Simulation summary

## hydroxylated monoclinic ZrO2(-111), with 4.5 bridging OH per nm², surface Zr atom (bonded to 7 O, and to F of the adsorbate; 1.5 Å below the adsorbate-free surface's top heavy atom) beside intact adsorbed HF, coverage 0.75 per nm²
PBEsol ΔSCF on r2SCAN+rVV10 geometries results
remark: its lab check passed, but had no case like this; its calibration, in a metal, may not carry over; at best metastable, as a reacted form is lower; less sure for a transition metal in a compound
Zr 3d5/2 binding energy (referenced to the vacuum level of the adsorbate-free surface, calibrated to one measured line): 186.15 eV

## HfO2 in Pca2_1, Si–O defect pair (Si_Hf–O_i), charge +1, spin 1/2, about C1 symmetry, nucleus: Hf with 8 O at 2.03 to 2.87 Å, 2.87 Å from the atom with the most spin
HSE06 results
remark: the electron may be partly the host's own; the isotropic part lacks core polarization
¹⁷⁷Hf HFC principal value Aii (lowest in magnitude): -1.52 MHz
hafnium-177 hyperfine interaction tensor eigenvalue with the middle absolute value: 1.54 MHz
¹⁷⁷Hf A-tensor eigenvalue of largest magnitude: -1.64 MHz

## one Cl atom on free-standing pristine monolayer 1H-MoS2
transition-state theory on r2SCAN+rVV10 results
remark: not checked against measurements; bonds of the sheet break open; new bonds form within the sheet; the atom probably desorbs more easily than it passes; rough, by a factor of ten or more; no tunnelling
log_10[k(25 °C)/s⁻¹] for crossing the sheet-penetration barrier from the site where it lands: -122.4
log10 of the prefactor for crossing the barrier through the sheet in s⁻¹, from where it lands, 25 °C: 11.1
log_10[k(400 °C)/s⁻¹] for crossing the sheet-penetration barrier from the site where it lands: -48.0
log10 of the prefactor for crossing the barrier through the sheet in s⁻¹, from where it lands, 400 °C: 11.2

## a-In2O3, O atom (bonded to 3 In at 2.05 to 2.15 Å) (the higher in coupling of 2 such), pristine, quenched model 7
LAK on r2SCAN geometries results
remark: such values missed their lab check; a learned potential made the glass
¹⁷O quadrupolar coupling constant C_Q: 4.92 MHz

## P monomer on Cu(110)
transition-state theory on RPBE with r2SCAN+rVV10's prefactor results
remark: the same calculation in r2SCAN+rVV10 missed its lab check on barriers
k_hop per path along the easiest direction (T = 25 °C): 1e+06 s⁻¹
k_hop per path along the easiest direction (T = 100 °C): 2.2e+07 s⁻¹
k_hop per path along the easiest direction (T = 250 °C): 7.3e+08 s⁻¹
k_hop per path along the easiest direction (T = 400 °C): 5e+09 s⁻¹

## reaction Sc(Me-amd)2* + H* → Sc(Me-amd)* + HMe-amd* on Sc/Si-terminated ScSi(010) (axes c < a < b), HMe-amd: N,N'-dimethylacetamidine, Me-amd: N,N'-dimethylacetamidinate
r2SCAN+rVV10//rev-vdW-DF2 results
remark: the same calculation in rev-vdW-DF2 missed its lab check; the saddle is only one stage's, and another may be higher; DFT didn't follow the whole path
barrier height from the separately adsorbed reactants: 2.95 eV

## diamond-cubic Ge in Fd-3m, interstitial H, at the measured lattice, charge 0, spin 1/2, about D3d symmetry, nucleus: Ge with 4 Ge at 2.43 to 2.45 Å, 5.92 Å from the atom with the most spin, mean of 6 alike
HSE06 results
remark: this charge is never the stable one; probably depends on the cell's size; the isotropic part lacks core polarization
⁷³Ge principal hyperfine coupling constant of smallest magnitude: -18.5 MHz
principal HFCC A(⁷³Ge), intermediate in magnitude: -18.8 MHz
⁷³Ge principal hyperfine coupling constant (largest in magnitude): -20.0 MHz

## SnSSe/ZrSe2 van der Waals bilayer sliding from AbC AbC to AbC BcA stacking, upper SnSSe layer with Se facing ZrSe2, S facing vacuum and Sn in between, site order bottom to top, uppercase = anion, coherently strained layers
optB86b-vdW results
remark: not checked against measurements
lattice constant a: 3.757 Å
change in the potential step ΔV = V(vacuum above) − V(vacuum below): -82.3 mV
switchable vertical polarization in 2D (half the absolute difference in areal dipole density between the two states): 0.364 pC/m

## borophosphosilicate glass with three B and two P to 14 Si (modelled as Si28B6P4O75), reaction B-O + HBr → B-Br + H-O of one molecule with one B-O bond, at one 1.37 Å bond picked for a low transition state, with the attacked B bonded to 3 O, and the leaving O to 1 B and 1 Si at an angle of 118° to the bond, in the product
r2SCAN+rVV10 results
remark: the glass is a bond-switching model; the attacked bond doesn't fully break
Bader charge on the attacked B atom: 2.25 e
QTAIM charge of the leaving O atom: -1.52 e
q_Bader(Br of the molecule): -0.62 e
Bader charge on the transferred H atom: 0.69 e

## amorphous Ga-Zn-O with Ga:Zn = 1:1, Ga atom (neighbours O at 1.79, 1.84, 1.85 and 1.90 Å; nearest metal Ga at 3.08 Å; 2.46 Å from the defect) at interstitial H (charge +1; as a hydroxyl; nearest metals Ga at 2.4 Å, Ga at 2.5 Å, Zn at 2.8 Å, Zn at 2.8 Å and Ga at 3.0 Å)
r2SCAN results
remark: not checked against measurements; a learned potential made the glass; without the cell's charged background, about 0.2 eV higher per unit of positive charge; with the core hole its sign may differ
initial-state Ga 1s core-level shift (CLS) from the mean Ga binding energy in the defect-free film: 0.22 eV
change in the atom's initial-state Ga 1s binding energy on introducing the defect: 0.72 eV

## gas-phase dissociative ionization e⁻ + Co(vtms)(CO)(NO) → Co(vtms)(NO)⁺ + CO + 2 e⁻, vtms: vinyltrimethylsilane
B2GP-PLYP-D3(BJ)//ωB97X-D3(BJ) results
remark: not checked against measurements; a ground state's spin is unsure
0 K thermochemical threshold energy: 8.37 eV

## amorphous Ga-Zn-O with Ga:Zn = 2:1, Zn atom (bonded to 5 O; to 4 O without the defect; 2.58 Å from the defect) at interstitial H (charge +1; as a hydroxyl; nearest metals Ga at 2.3 Å, Zn at 2.6 Å, Zn at 2.6 Å, Ga at 3.1 Å and Zn at 3.1 Å)
r2SCAN results
remark: not checked against measurements; a learned potential made the glass; without the cell's charged background, about 0.2 eV higher per unit of positive charge; with the core hole its sign may differ
initial-state Zn 1s core-level shift (CLS) from the mean Zn binding energy in the defect-free film: 0.24 eV
change in the atom's initial-state Zn 1s binding energy on introducing the defect: -0.07 eV